DFT results

Remeika phase La3Co4Sn13 / DFT (r2SCAN) / single-crystal elastic constant C11 153 GPa / single-crystal elastic constant C12 51.4 GPa / single-crystal elastic constant C44 47.0 GPa
Pd4P (No. 88) / DFT (r2SCAN) / mean imaginary part of the interband dielectric function from 800 to 2500 nm 46
Ba2CuIrO6 (No. 87) / hybrid DFT (HSE06) / computed band-gap energy 1.84 eV
La4GeSbTe2 (No. 10) / r2SCAN+rVV10 / occupied Ge 4p band centre relative to EF -1.33 eV / n(Sb 5s) per atom summed over filled states 1.5 / occupied Sb 5s band centre relative to EF -9.17 eV / n(Sb 5p) per atom summed over filled states 3.7 / occupied Sb 5p band centre relative to EF -2.29 eV / n(Te 5s) per atom summed over filled states 1.6
CsLiPuCl6 (No. 163) / r2SCAN+rVV10 / computed minimum vertical gap between the valence and conduction bands 1.25 eV / computed band gap with SOC 1.08 eV
Co5(P2O7)4 (P-1) / r2SCAN+U / E_f -1.91 eV/atom
Tl3Bi(AsO4)2 (No. 164) / r2SCAN + SOC / valence-band spin splitting 0.00 meV / k-linear spin-splitting coefficient of the valence band 0.00 eV Å / spin splitting ΔCB 0.00 meV / SOC-induced spin-splitting parameter α (conduction band) 0.00 eV Å
Ca2LaCuSe4 (No. 63) / r2SCAN+rVV10 / occupied Se 4p band centre relative to the VBM -2.54 eV
γ-Ir2Zn11 / DFT (r2SCAN) / unscreened intraband plasma energy 4.02 eV / lowest bulk plasmon energy 14.74 eV / solar absorptance at zero transmittance 46 % / daylight transmittance of a 10 nm film 19 % / mean imaginary part of the interband dielectric function from 800 to 2500 nm 19
Mg4PdGa3 (Pmm2) / DFT (r2SCAN) / spectral width of the hyperbolic regime 0.00 eV / mean imaginary part of the interband dielectric function from 800 to 2500 nm 43
CsK2PuBr6 (No. 14) / r2SCAN+U / absolute local spin moment on Pu including SOC 4.64 μ_B / net spin magnetisation including spin-orbit coupling 4.85 μB per formula unit
Y6Ge2SiTe3 (No. 12) / r2SCAN+rVV10 / interband contribution to ε2 at 3 eV 8.9 / interband contribution to ε2 at 5 eV 11